Sc2Ni5Cu5 (Pmmm), neutral Ni vacancy (next to 5 Cu and 3 Ni), 24-atom cell; DFT-PBEsol; average DOS within approximately ±0.4 eV of the Fermi level: 0.711 states/eV per atom
GeSi3C3Sn (Amm2), (010) surface, 6.9 Å film; DFT-r2SCAN; mean nearest-neighbour (NN) spacing: 1.985 Å; slab thickness between the outermost nuclei: 6.503 Å; separation of the closest pair of atoms: 1.845 Å
Ruddlesden-Popper Ba2SnO4 (I4/mmm), Na substituting for Ba, 1 in 10; DFT-PBEsol; substitution energy: 4.62 eV
(110) ordered GaP$_{0.5}$Sb$_{0.5}$ surface (I$\bar{4}$2d), film 16.3 angstroms in thickness; HISS; ionization energy: 5.52 eV
HfSi$_2$ (C2/c), zinc substitutional on silicon (ZnSi) (next to 6 Hf and 2 Si), site fraction 1/20; DFT-HSE06; average DOS within approximately ±0.4 eV of the Fermi level: 0.170 states/eV per atom
TiTaMoRh (F$\bar{4}$3m), chromium substitutional on molybdenum (CrMo), site fraction 1/8; PET-OMat-S (machine-learned potential); substitution energy: 0.46 eV
Fe5Ir4 (I4/mmm); MACE-MPA-0 (machine-learned potential) (remark: not the ground state); Voigt–Reuss–Hill shear modulus: 104.9 GPa; Hill-averaged Young's modulus: 267.0 GPa; elastic constant C$_{11}$: 348.1 GPa; elastic constant C$_{12}$: 94.35 GPa; elastic constant C$_{13}$: 152.2 GPa; elastic constant C$_{33}$: 272.2 GPa
Ti$_2$Ru$_3$IrAl$_2$ (P4/mmm), neutral vacancy on the titanium sublattice (VTi), 32-site supercell; DFT-PBEsol; average DOS within approximately ±0.4 eV of the Fermi level: 0.554 states/eV per atom